{"compound": "hydroxylated m-HfO2(-111) surface (OH coverage: 2.3 nm⁻² terminal, 2.3 nm⁻² bridging)", "system": "band of the bend of OH bonded to two Hf (the highest in wavenumber of 5 such; 2 modes per cell) at the reacting site after the step (O)2HfCl2* + H2O → (O)2HfCl(OH)* + HCl (earlier: HfCl4 binds at O-H and loses Cl as HCl, then the grafted group loses Cl as HCl to another O-H), supercell cross-section 1.3 nm²", "method": "GGA-PBEsol", "remark": "not checked against measurements; the product may have lower forms", "infrared intensity (per cell, field normal to the surface) [km/mol]": 0.5}
{"compound": "gaseous cyclo[C(CH2CH3)CH2CH2CHCHCH]", "system": "10 Pa in 100 Pa of N2", "method": "unimolecular rate theory on ωB97M(2)//PBE0-D3(BJ)", "remark": "the same calculation in ωB97M-V missed its lab check on main-group rates; faster routes may be missing", "log10 of an upper bound on the total one-step unimolecular decomposition rate in s⁻¹ (100 °C)": -22.3, "log10 of an upper bound on the total one-step unimolecular decomposition rate in s⁻¹ (200 °C)": -13.6, "log10 of an upper bound on the total one-step unimolecular decomposition rate in s⁻¹ (300 °C)": -7.9, "log10 of an upper bound on the total one-step unimolecular decomposition rate in s⁻¹ (400 °C)": -3.9, "temperature at which an upper bound on the total one-step unimolecular decomposition rate reaches 0.01 s⁻¹ [°C]": 460}
{"compound": "cleavage of free TaCl5(OH2)⁺ into TaCl4(OH2) and Cl with the charge retained on the Cl fragment", "method": "ωB97M-V//ωB97X-D3(BJ)", "remark": "not checked against measurements", "dissociation energy at 0 K [eV]": 6.71}
{"compound": "a-Ta2O5 with an OH site density of 4.7 sites/nm²", "system": "reaction [C2H5O]* + Ru(EtCp)2 → EtCp* + [C2H5O]Ru(EtCp) (Ru(EtCp)2 = bis(ethylcyclopentadienyl)ruthenium) at a full inhibitor layer of ethanol (bound by EtOH + OH* → C2H5O* + H2O; 4.7 per nm²), less one molecule per cell,, simulation cell cross-section 1.27 nm²", "method": "rev-vdW-DF2//r²SCAN+rVV10", "remark": "not checked against measurements; one patch of a glass that a learned potential made; the slab has a lower form", "reaction energy (from the separated reactants to the separated products) [eV]": 2.54}
{"compound": "gaseous GaMe2(NHMe)⁻", "system": "doublet, anion of: dimethyl(methylamido)gallium", "method": "ωB97X-D3(BJ)", "remark": "the ion is at best metastable", "Hirshfeld charge on the Ga atom [e]": 0.05, "Hirshfeld charge on each methyl ligand [e]": -0.33, "Hirshfeld charge on the methylamido ligand [e]": -0.39, "Hirshfeld spin population on the Ga atom": 0.70, "Hirshfeld spin population on each methyl ligand": 0.1, "Hirshfeld spin population on the methylamido ligand": 0.11}
{"compound": "bond scission of adsorbed CHCHCHCCCHO that gives CCHCHCCCHO* and H* on iridium (211)", "method": "harmonic transition-state theory on optB88-vdW//rev-vdW-DF2", "remark": "the same calculation in rev-vdW-DF2 missed its lab check on barriers", "log10 of the forward rate constant in s⁻¹ (200 °C)": 8.3, "log10 of the forward rate constant in s⁻¹ (300 °C)": 9.2, "log10 of the forward rate constant in s⁻¹ (400 °C)": 9.9, "log10 of the backward rate constant in s⁻¹ (300 °C, per site at unit coverages)": 6.5}
{"compound": "amorphous indium gallium zinc oxide with an atomic ratio of In:Ga:Zn = 2:1:1", "system": "O atom (bonded to 4 In; 3.06 Å from the defect) at an O vacancy (charge 0; the missing O was bonded to 3 In; nearest metals In at 1.7 Å, In at 1.9 Å, In at 2.3 Å, In at 3.1 Å and Ga at 3.3 Å)", "method": "LAK on r²SCAN geometries", "remark": "such values missed their lab check; a learned potential made the glass", "quadrupole coupling C_Q of ¹⁷O [MHz]": 2.60}
{"compound": "gaseous Mo(cod)(CO)", "system": "name: carbonyl(1,5-cyclooctadiene)molybdenum", "method": "r²SCAN-D4//ωB97X-D3(BJ)", "remark": "not checked against measurements", "vertical ionization energy [eV]": 6.10, "adiabatic ionization energy [eV]": 5.81, "vertical electron affinity [eV]": 0.40, "adiabatic electron affinity [eV]": 1.02, "anion vertical detachment energy [eV]": 1.52}